Within r2SCAN molecular dynamics, a recoiling N atom in Si2N2O (sinoite structure, axes c < b < a, bonded to 3 Si, 200-atom cell at 0 K, kicked about 3° off the line of one of its bonds, away from that neighbour, 60° from pointing at a bonded neighbour, 14° from the c axis, on a line that passes 1.1 Å from the N atom 2.5 Å ahead) is found to have a max. PKA displacement (E_PKA = 11.9 eV) of 1.48 Å, a max. PKA displacement (E_PKA = 14.3 eV) of 2.33 Å, a max. PKA displacement (E_PKA = 15.7 eV) of 2.84 Å and a max. PKA displacement (E_PKA = 17.2 eV) of 2.96 Å.
Within RPBE ΔSCF on r2SCAN+rVV10 geometries, an O atom (bonded to C, and to W of the surface) of intact adsorbed RuCpEt(CO)2 on pristine tungsten (110) substrate (coverage 0.88 per nm²) (remark: not checked against measurements) is found to have a core-level O 1s binding-energy shift (relative to O bonded to C in gaseous RuCpEt(CO)2, after adding the adsorbate-free surface's work function) of -3.02 eV.
Within r2SCAN+rVV10, Pca2₁ Hf0.25Zr0.75O2 with 6.25% Sr on cation sites, compensated by vacancies on 3.12% of O sites (stress-free, one quasi-random Zr23Hf7Sr2O62 cell, lowest unconstrained path found for polarization reversal in 32 formula units) is found to have an average volume per cation in the transition-state structure of 33.86 Å^3 and a computed band-gap energy (at the transition state) of 4.1 eV.
A metal with a share of the trapped electrons at an O vacancy holding one H (charge -1; with two electrons trapped on metals) in amorphous In-Ga-Zn oxide (In:Ga:Zn = 1:4:1) was studied in r2SCAN (remark: such values missed their lab check; a learned potential made the glass; some sites may ionize in a larger cell; some sites include a lasting rearrangement of the glass; most sites are probably less stable than at charge +1), where its magnitude of the strongest ⁷¹Ga NMR quadrupolar coupling C_Q among 31 such Ga sites equals 44.1 MHz, its 1σ spread in the absolute ⁷¹Ga quadrupole coupling constant C_Q across 31 sites where the atom is Ga equals 9.3 MHz, its average absolute C_Q of ⁷¹Ga, 23 sites with 3 O neighbours equals 24.0 MHz and its average absolute C_Q of ⁷¹Ga, 4 sites with 4 O neighbours equals 19.4 MHz.